Calculated properties

a shorted capacitor of polar (Pca21) Hf0.5Zr0.5O2 (001) between O-ended RuO2(100) electrodes, 8 cation planes thick, ordered alloy, rutile RuO2 strained to fit the film, abrupt single-domain model, polarization counted from cubic fluorite, with 1 O added for each outermost cation at its top interface, polarized toward the top interface, at the interface that the polarization points toward / r2SCAN+rVV10 (remark: not checked against measurements; the film reconstructed here) / areal number density of film Zr to electrode O contacts 1.3 per nm² / length of the shortest contact between zirconium in the film and oxygen in the electrode 2.24 Å / mean contact distance d(Zr_film–O_electrode) 2.24 Å / areal number density of film Zr to electrode Ru contacts 6.3 per nm² / length of the shortest contact between zirconium in the film and ruthenium in the electrode 3.24 Å / mean contact distance d(Zr_film–Ru_electrode) 3.52 Å